[rev-vdW-DF2 on r²SCAN+rVV10 geometries] amorphous GeSe, reaction Ge-Ge + NH3 → Ge-NH2 + H-Ge of one molecule with one Ge-Ge bond, lowest found in a search over such bonds (remark: barely checked against measurements; a learned potential made the glass; probably about 0.2 eV too low, to judge by coupled cluster on molecules): transition state energy E_TS (referenced to the free gas and pristine glass) = 1.17 eV
[rev-vdW-DF2] Si(100)-(2×1) with the dangling bond of each dimer atom saturated by H, band of the symmetric C-H stretch of CH3 bonded to C (6 modes per cell) at the reacting site after the step Si-H* + Mo(NtBu)2(NMe2)2 → Si-Mo(NtBu)2(NMe2)* + HNMe2, simulation cell of 1.2 nm² (remark: the product may have lower forms): intensity-weighted centroid of the harmonic frequencies = 2938 1/cm